Simulation summary

Crystal & Symmetry & Functional & Electron-phonon coupling constant \\
\hline
AsTe & Fm$\bar{3}$m & linear response in PBEsol & 0.93 \\
Ti2TaRe & I4/mmm & linear response in PBEsol & 0.76 \\
Ba$_{2}$CaSi & P4/nmm & linear response in PBEsol & 0.20 \\
Li$_{2}$AgSi & F$\bar{4}$3m & linear response in PBEsol & 0.34 \\
La3SbN & Pm-3m & linear response in PBEsol & 0.95 \\
Ba$_{2}$Tl$_{3}$Ga & Cm & linear response in PBEsol & 0.27 \\
ScTiRhPd & F-43m & linear response in PBEsol & 0.98 \\
ZrTiTlC & P$\bar{3}$m1 & linear response in PBEsol & 0.15 \\
La2Cu2Cd & P4/mbm & linear response in PBEsol & 0.68 \\
PdAu2 & Immm & linear response in PBEsol & 0.08 \\
CsCl-type LiPd & - & linear response in PBEsol & 0.14 \\
SrAlSi & P$\bar{6}$m2 & linear response in PBEsol & 0.75 \\
CaIrSi$_{2}$ & Cmcm & linear response in PBEsol & 0.68 \\
CaYSn$_{6}$ & Fm$\bar{3}$m & linear response in PBEsol & 0.73 \\
Pd$_{2}$AgH$_{2}$ & P3m1 & linear response in r2SCAN & 0.44 \\
PtThSe & P4/nmm & linear response in PBEsol & 0.28 \\
Hf2Zn & I4/mmm & linear response in PBEsol & 0.47 \\
ScIr$_{2}$Zn & Fm$\bar{3}$m & linear response in PBEsol & 0.31 \\
YCH & C2/m & linear response in r2SCAN & 0.48 \\
Hf$_{3}$Ru$_{2}$Pd & P$\bar{3}$m1 & linear response in r2SCAN & 0.51 \\
Pd$_{4}$BiAs$_{3}$ & Imm2 & linear response in PBEsol & 0.48 \\
LiZrRuSn & F$\bar{4}$3m & linear response in PBEsol & 0.78 \\
HfPdAs & P$\bar{6}$2m & linear response in r2SCAN & 0.83 \\
Hf$_{4}$RuPd & P4/mmm & linear response in PBEsol & 0.42 \\
ordered IrTe$_{1.75}$Se$_{0.25}$ & P3m1 & linear response in PBEsol & 0.86 \\
BaCuSi & P6$_{3}$/mmc & linear response in PBEsol & 0.50 \\
Cu$_{2}$Be & I4/mmm & linear response in PBEsol & 0.26 \\
ReTc & Pmma & linear response in PBEsol & 0.82 \\
CaYIr$_{4}$ & F$\bar{4}$3m & linear response in PBEsol & 1.27 \\
TiBeB & P6$_{3}$/mmc & linear response in PBEsol & 0.24 \\
RuBe$_{3}$ & P6$_{3}$/mmc & linear response in r2SCAN & 0.75 \\
NbH & Cccm & linear response in PBEsol & 0.31 \\